First-principles data

At the WC level, β-silicon carbide (remark: doubtful: it includes the strain energy of another functional's geometry) shows an energy relative to the R3m structure of -0.04 meV/atom.